DFT results

## a stack of amorphous HfO2 on amorphous In2O3, interface 1
HSE06 results
remark: one small model of the interface; this method missed its lab check
valence band offset (VBM of amorphous In2O3 less that of amorphous HfO2): 0.30 eV
conduction band offset (CBM of amorphous HfO2 less that of amorphous In2O3): 3.22 eV

## all-amorphous HfO2/InGa3Zn2O8 layer stack, interface number 2
r²SCAN results
remark: one small model of the interface; the same calculation in HSE06 missed its lab check
valence band offset (VBM of amorphous InGa3Zn2O8 less that of amorphous HfO2): 0.08 eV
conduction band offset (CBM of amorphous HfO2 less that of amorphous InGa3Zn2O8): 2.66 eV

## stack of amorphous HfO2 on monolayer WSe2, interface number 2
TASK results
remark: one small model of the interface; the same calculation in HSE06 missed its lab check
valence band offset (VBM of monolayer WSe2 less that of amorphous HfO2): 1.83 eV
conduction band offset (CBM of amorphous HfO2 less that of monolayer WSe2): 2.00 eV

## a stack of nitrided SiO2 on Si(001), interface 1
TASK results
remark: one small model of the interface; the same calculation in HSE06 missed its lab check
valence band offset (VBM of Si less that of amorphous SiO2): 3.62 eV
conduction band offset (CBM of amorphous SiO2 less that of Si): 3.87 eV

## a stack of SiO2 on 4H-SiC(11-20), interface 1
HSE06 results
remark: one small model of the interface; this method missed its lab check
valence band offset (VBM of 4H-SiC less that of amorphous SiO2): 2.41 eV
conduction band offset (CBM of amorphous SiO2 less that of 4H-SiC): 1.93 eV

## Si4O5N2/Si(001) stack, interface number 2
TASK results
remark: one small model of the interface; the same calculation in HSE06 missed its lab check
valence band offset (VBM of Si less that of amorphous Si4O5N2): 2.14 eV
conduction band offset (CBM of amorphous Si4O5N2 less that of Si): 3.48 eV

## all-amorphous Al2O3/InGaZn4O7 layer stack, interface number 1
HISS results
remark: one small model of the interface; the same calculation in HSE06 missed its lab check
valence band offset (VBM of amorphous InGaZn4O7 less that of amorphous Al2O3): -0.06 eV
conduction band offset (CBM of amorphous Al2O3 less that of amorphous InGaZn4O7): 3.18 eV

## stack of HfO2/SiO2 on Si0.5Ge0.5(001) strained to Si, interface 4, the lower (001) face of Si0.5Ge0.5 against SiO2
r²SCAN results
remark: one small model of the interface; the alloy is an ordered stand-in; the same calculation in HSE06 missed its lab check
valence band offset (VBM of Si0.5Ge0.5 less that of amorphous SiO2): 3.66 eV
conduction band offset (CBM of amorphous SiO2 less that of Si0.5Ge0.5): 2.28 eV

## all-amorphous HfO2/In3GaZn2O8 layer stack, interface number 1
r²SCAN results
remark: one small model of the interface; the same calculation in HSE06 missed its lab check
valence band offset (VBM of amorphous In3GaZn2O8 less that of amorphous HfO2): 0.51 eV
conduction band offset (CBM of amorphous HfO2 less that of amorphous In3GaZn2O8): 2.75 eV

## stack of pseudomorphic GaP on Si(001), interface number 2
HSE06 results
remark: this method missed its lab check
valence band offset (VBM of Si less that of GaP): 0.75 eV

## a stack of amorphous SiO2 on β-Ga2O3(-201), interface 2
HSE06 results
remark: one small model of the interface; this method missed its lab check
valence band offset (VBM of β-Ga2O3 less that of amorphous SiO2): 0.36 eV
conduction band offset (CBM of amorphous SiO2 less that of β-Ga2O3): 2.92 eV

## a stack of HfO2/nitrided SiO2 on Si(001), interface 3, the second interface of SiO2 with HfO2
HSE06 results
remark: one small model of the interface; this method missed its lab check
valence band offset (VBM of amorphous SiO2 less that of amorphous HfO2): -0.58 eV
conduction band offset (CBM of amorphous HfO2 less that of amorphous SiO2): -1.34 eV

## GeO2/Ge(111) stack, interface number 1
TASK results
remark: one small model of the interface; the same calculation in HSE06 missed its lab check
valence band offset (VBM of Ge less that of amorphous GeO2): 2.88 eV
conduction band offset (CBM of amorphous GeO2 less that of Ge): 1.62 eV

## a stack of SiO2 on Si0.5Ge0.5(001) strained to Si, interface 1
TASK results
remark: one small model of the interface; the alloy is an ordered stand-in; the same calculation in HSE06 missed its lab check
valence band offset (VBM of Si0.5Ge0.5 less that of amorphous SiO2): 3.81 eV
conduction band offset (CBM of amorphous SiO2 less that of Si0.5Ge0.5): 3.97 eV

## ZrO2/SiO2 bilayer on Si(001), interface 2, the first interface of SiO2 with ZrO2
HISS results
remark: one small model of the interface; the same calculation in HSE06 missed its lab check
valence band offset (VBM of amorphous SiO2 less that of amorphous ZrO2): -0.46 eV
conduction band offset (CBM of amorphous ZrO2 less that of amorphous SiO2): -2.22 eV

## coherently strained Al0.5Ga0.5N on GaN(0001), interface (2): Al0.5Ga0.5N/GaN, GaN surface orientation (000-1), N-face
HSE06 results
remark: the alloy is an ordered stand-in; this method missed its lab check
valence band offset (VBM of GaN less that of Al0.5Ga0.5N): 0.34 eV

## all-amorphous HfO2/InGaZn4O7 layer stack, interface number 2
r²SCAN results
remark: one small model of the interface; the same calculation in HSE06 missed its lab check
valence band offset (VBM of amorphous InGaZn4O7 less that of amorphous HfO2): 0.13 eV
conduction band offset (CBM of amorphous HfO2 less that of amorphous InGaZn4O7): 2.99 eV

## stack of orthorhombic Hf0.5Zr0.5O2(100) on amorphous Al2O3, interface number 1
HSE06 results
remark: one small model of the interface; this method missed its lab check
valence band offset (VBM of orthorhombic Hf0.5Zr0.5O2 less that of amorphous Al2O3): -0.33 eV
conduction band offset (CBM of amorphous Al2O3 less that of orthorhombic Hf0.5Zr0.5O2): 0.20 eV

## all-amorphous La2O3/HfO2 layer stack, interface number 2
r²SCAN results
remark: one small model of the interface; the same calculation in HSE06 missed its lab check
valence band offset (VBM of amorphous La2O3 less that of amorphous HfO2): 0.65 eV
conduction band offset (CBM of amorphous HfO2 less that of amorphous La2O3): 0.06 eV

## monolayer MoSe2 on a polar monolayer of α-In2Se3-type In2S3, 2×2 on √3×√3 cells, rotated by 30°, the polar layer strained to fit, the polar layer's dipole away from MoSe2, which lies on its sixfold side
HSE06 on r2SCAN+rVV10 geometries results
remark: not checked against measurements
valence band offset (MoSe2's edge minus the polar layer's): 1.859 eV
valence band edge of MoSe2 relative to the vacuum below the polar layer: -4.127 eV
conduction band offset (MoSe2's edge minus the polar layer's): 1.593 eV
conduction band edge of MoSe2 relative to the vacuum below the polar layer: -2.194 eV

## stack of SiO2 on diamond(111), interface number 2
r²SCAN results
remark: one small model of the interface; the same calculation in HSE06 missed its lab check
valence band offset (VBM of diamond less that of amorphous SiO2): 3.08 eV
conduction band offset (CBM of amorphous SiO2 less that of diamond): -1.07 eV

## a stack of amorphous HfO2 on monolayer WS2, interface 2
TASK results
remark: one small model of the interface; the same calculation in HSE06 missed its lab check
valence band offset (VBM of monolayer WS2 less that of amorphous HfO2): 0.77 eV
conduction band offset (CBM of amorphous HfO2 less that of monolayer WS2): 2.76 eV

## stack of orthorhombic HfO2(100) on amorphous Al2O3, interface number 1
TASK results
remark: one small model of the interface; the same calculation in HSE06 missed its lab check
valence band offset (VBM of orthorhombic HfO2 less that of amorphous Al2O3): -0.44 eV
conduction band offset (CBM of amorphous Al2O3 less that of orthorhombic HfO2): 0.75 eV

## ML SnS2 atop polar ML CuInP2Se6, √3×√3 SnS2 on the Cu side of the 1×1 polar layer, rotated 30°, polar layer strained to match and polarized toward the interface
r2SCAN+rVV10 results
remark: not checked against measurements
valence band offset (SnS2's edge minus the polar layer's): -1.457 eV
valence band edge of SnS2 relative to the vacuum below the polar layer: -7.337 eV
conduction band edge of SnS2 relative to the vacuum below the polar layer: -5.344 eV